Simulation summary

Calculations on interstitial C at the asymmetric 35.4° grain boundary (1 -4 1)/(-11 -4 5) (Σ27) in fcc Ir (site ranked 134 of 148 from the most stable by a learned potential, 1.06 solute atoms per nm²) with GGA-PBEsol (remark: not checked against measurements) yield a segregation energy from its most stable site in bulk Ir (negative if bound) of 0.24 eV.